Calculated properties

compound, symmetry, case, theory, remark, result
zinc(II) oxide, -, "Pd incorporated on the Zn sublattice, q = +1, 3 unpaired spins", DFT-r2SCAN, -, Pd–O distance to the 3 nearest O neighbors 2.06 Å; spring constant along the Pd–O axis for each of the 3 nearest O atoms 7.4 eV/Å²; separation between palladium and its 4th closest neighboring oxygen atom 2.08 Å; Pd–O stretching force constant for the 4th nearest O atom 6.8 eV/Å²
adsorbate-free Ti(0001), -, "N atom (in NH2; bonded to 2 H, and to 3 Ti of the surface) of the adsorbed product of the step NH3 → NH2* + H* (NH3 dissociates at a bond to H), 0.84 nm⁻² coverage", r²SCAN+rVV10, the product may have lower forms, smallest bonded N–H distance 1.02 Å; max. N-H bond distance 1.03 Å; minimum N–Ti bond distance to the substrate 2.17 Å; length of the longest bond from nitrogen to surface titanium 2.24 Å; height z (z = 0 at the top heavy atom of the adsorbate-free surface) 1.5 Å
interstitial H in amorphous In-Sn oxide (In:Sn = 9:1), -, "153-atom sample no. 1, Fermi level at the conduction band minimum, against ½H2", DFT-r2SCAN, a learned potential made the glass; not checked against measurements, "site-minimum formation energy, charge +1 -1.79 eV; lowest formation energy over sites at charge -1, considering only hydride configurations at -1 1.55 eV"
gas-phase conversion of SiCl2(CH3)2 to SiCl3CH3 via protonolysis by HCl with release of CH4, -, -, ωB97X-D3(BJ), -, "ΔrS(298 K, 1 bar) -9.8 J/(mol K); zero-point energy correction to the reaction enthalpy 7.3 kJ mol⁻¹"
anatase titania, "I41/amd, no. 141", "Cu incorporated on the Ti sublattice, spin magnetic moments of 5 and 4 μB in charge states +2 and +1, respectively", DFT-r2SCAN, the same atoms are lower as another defect; such values missed their lab check, "effective phonon energy ħΩ in charge state +2, along the +2/+1 configuration coordinate 30 meV; reorganisation energy λ for q = +1, starting at the q = +2 equilibrium geometry 0.83 eV; S (q = +1, from the q = +2 geometry) 19; effective phonon energy ħΩ in charge state +1, along the +2/+1 configuration coordinate 36 meV; emission linewidth at 0 K for electron capture by the +2 charge state 0.47 eV"
a-In-Zn-O (cation ratio In:Zn = 2:1), -, "O atom (bonded to 2 In and 2 Zn at 2.02 to 2.19 Å), sample 7, generated by quenching, no defect introduced", HSE06 on r²SCAN geometries, such values missed their lab check; a learned potential made the glass, ¹⁷O quadrupolar coupling constant C_Q -2.07 MHz
O-doped Σ3 (111)[1-10] symmetric tilt grain boundary in bcc Ta, -, "most favorable interstitial site, 1 solute per 0.76 nm² of boundary", DFT-r2SCAN, this method missed its lab check, segregation energy from interstitial solution in bulk tantalum (negative when the solute is bound) -0.60 eV
"AlN(0001), with OH on three in four of the top Al atoms and H2O on the rest", -, "band of the O-H stretch of weakly hydrogen-bonded OH bonded to Al (the lower in wavenumber of 2 such; 6 modes per cell), 1.0 nm² cell", r²SCAN+rVV10, the slab has an unscreened polarization field; noisy force constants, "k∥ (Cartesian, interatomic, along the bond) 47.4 eV/Å²"